NbV7B8 (space group C2) / PBEsol / energy of formation -0.86 eV/atom
La3Fe2Sn7 (space group P2/m), Y substituting for La (next to 4 Fe and 10 Sn), 1 in 6 / r2SCAN / density of states within about 0.4 eV of the Fermi level 0.570 states/eV per atom / spin polarisation near the Fermi level -37.77 %
Ti3Fe2Ga (space group P4/mmm), (110) surface, 6.2 Å thin film / PBEsol / surface energy 2.23 J/m2
LaPtPdAl2 (space group P4/nmm), (100) surface, 8.7 Å thin film / r2SCAN+SOC / work function 3.86 eV
HfMoAs (space group P-62m), (10-10) surface, 12.2 Å film / WC (remark: doubtful: it includes the strain energy of another functional's geometry) / surface energy 2.29 J/m2
Heusler FeCo2Ge (space group Fm-3m), nickel on the iron site, doped with 25% nickel / r2SCAN / density of states within about 0.4 eV of the Fermi level 0.439 states/eV per atom / spin polarisation near the Fermi level -28.89 % / net spin moment of the cell 21.64 μB / largest spin moment on one atom 3.129 μB
FeCo5 (space group Cmmm), (010) surface, 5.3 Å thin film / r2SCAN / net moment 2.07 μB/atom
Cs2CdGeS3O (space group P1) / MACE-MPA-0 (machine-learned potential) (remark: doubtful: the cell and its end members may not have kept one structure) / energy of mixing from Cs2CdGeO4 and Cs2CdGeS4 in the I-4 structure 21.64 meV/atom
MoPd3 (space group R-3m) / r2SCAN+rVV10+SOC / density of states within about 0.2 eV of the Fermi level 0.985 states/eV per atom / mean Fermi velocity 4.025 10⁵ m/s
Cs2SiH2F4 (space group C2/m), (010) surface, 5.9 Å thin film / r2SCAN / ionization energy 5.57 eV
NiAs-type scandium monotelluride, tin on the scandium site, sublattice concentration 1/24 / r2SCAN / substitution energy 3.13 eV
YNiZn3 (space group P2_1/m), (010) surface, 8.0 Å thin film / r2SCAN / work function 3.73 eV
Hf8B3C5 (space group I4/mmm) / v2-sregTM / calculated band gap 0.00 eV
Tl2ZrSe3 (space group P2_1/m) / HSE06 / calculated smallest direct gap 1.129 eV
PtCu6 (space group R-3) / PET-OMAD-S (machine-learned potential) / bulk modulus 162 GPa
Hf2Pt2GaBi (space group I-42d), (110) surface, 6.7 Å thin film / r2SCAN / surface energy 1.72 J/m2
LaPtAuSi2, (100)-oriented film, thickness: approx. 11 Å, indexing: ordered cell / PBEsol / density of states within about 0.2 eV of the Fermi level 0.498 states/eV per atom
ordered PbS0.125Se0.875 (space group Pmmm), neutral lead vacancy (site 2 of 4), 32 atoms per supercell, pure elements as reference / PBEsol (remark: doubtful) / defect formation energy 2.00 eV
La5P4S (space group C2/m) / r2SCAN / density of states within about 0.4 eV of the Fermi level 0.231 states/eV per atom
ScPtSn (space group P-62m) / PBEsol / reflectance at 589 nm 53.67 % / refractive index at 589 nm 4.343 / extinction coefficient at 589 nm 2.991 / refractive index at 193 nm 1.600 / extinction coefficient at 193 nm 2.408
CrSeI (space group Pmmn), two-dimensional crystal, 3-layer-thick film / HSEsol / largest spin moment on one atom 3.140 μB
CrMoCN (space group P-3m1), (11-20) surface, 4.1 Å film / r2SCAN+rVV10 / work function 4.32 eV
Sr2Ir4ZnSn3 (space group P-4m2) / HSE06 / density of states within about 0.4 eV of the Fermi level 0.329 states/eV per atom
HfZrCSb (space group P-3m1), neutral hafnium vacancy, 32-atom simulation cell / HSE06 / density of states within about 0.4 eV of the Fermi level 0.401 states/eV per atom